Crystal, Space group, Case, Functional, Remark, Result
YLu3W4N12, C2, -, AM05, doubtful: it includes the strain energy of another functional's geometry, energy relative to the composition-weighted average of YWN3 and LuWN3 in their C2/c forms 5.407 meV/atom
Fe5As, Cmmm, "(010) surface plane, 5.9-Å-thick slab", HSE06, -, calculated electronic band gap 0.00 eV